Computed values

crystal; case; method; remark; result
amorphous SiO2 with 4.1 OH per nm²; etch step (*O)3Si(OH) + HF(g) + HF(g) → (*O)3SiF + HF(g) + H2O(g) (HF replacing OH, with a second HF as the proton's relay), at a site where one Si atom starts bonded to O at 1.59, O at 1.61, O at 1.64, O at 1.65 Å, 1.45 nm² cell; rev-vdW-DF2//r2SCAN+rVV10; "r2SCAN+rVV10 missed its lab check on barriers; one patch of a glass that a learned potential made; one site of one small amorphous model; the surface is metastable, as it has a lower form"; "E(TS) − E(adsorbed state) 1.23 eV; relative energy of the transition state, with the separated reactants as zero -0.14 eV; reverse activation barrier relative to the adsorbed products 0.66 eV; Ea,overall (largest rise from any state to a later one, incl. desorption) 1.28 eV"
H-covered Si(001)-2×1; "reaction GeH3SiH3(g) + H* → GeH3* + SiH4(g) (exchange with a surface group; the molecule's Ge atom gives one of its own H atoms to the leaving group, and takes the surface's) at a surface Ge atom next to Si, 2.36 nm² cell"; HSE06-D3(BJ)//r2SCAN+rVV10; not checked against measurements; "E_act (adsorbed reactants → TS) 1.60 eV; energy of the activated complex with the isolated reactants taken as zero 1.07 eV; activation barrier for the reverse reaction, starting from the adsorbed products 1.89 eV; overall ΔE‡ including the desorption step (greatest rise from any state to any that follows it) 1.60 eV"
Si(110) with a monolayer of H (one on each outermost Si atom); etch step (*Si)(*SiH)2Si• + CH3F(g) → (*Si)(*SiH)2SiF + CH3(g) (the dangling bond taking F from CH3F), 1.25 nm² surface cell; RPBE//r2SCAN+rVV10; "r2SCAN+rVV10 missed its lab check on barriers; semilocal DFT tends to lower or remove radicals' barriers"; "E_act (adsorbed reactants → TS) 0.73 eV; transition-state energy minus the sum of the isolated reactant energies 0.83 eV; Ea,rev (from adsorbed products) 1.53 eV; effective activation energy Ea,eff (largest rise from any state to any subsequent state, desorption included) 0.83 eV"
a-Si3N4 with 4.3 NH2/nm² and 4.3 NH/nm²; "etch step (*N)SiF3 + HF(g) + HF(g) → *NH + HF(g) + SiF4(g) (HF breaking the last Si-N back bond, with a second HF as the proton's relay; once the site has reacted with 2 HF; the site also has a dative bond to *NH2), Si site, nearest neighbors before the step: F 1.61 Å, F 1.61 Å, F 1.63 Å, N 1.73 Å, N 2.15 Å, bond broken: 1.73 Å, cell area: 1.16 nm²"; r2SCAN+rVV10; "this method missed its lab check on barriers; a barrierless path may exist; a higher saddle may lie on the way; its edge-sharing tetrahedra may be unusually reactive; one patch of a glass that a learned potential made; one site of one small amorphous model; the relay never takes the proton; the saddle covers only part of the step; the surface is metastable, as it has a lower form"; "E_act (adsorbed reactants → TS) 1.39 eV; transition-state energy minus the sum of the isolated reactant energies -0.10 eV; Ea,rev (from an intermediate) 1.73 eV"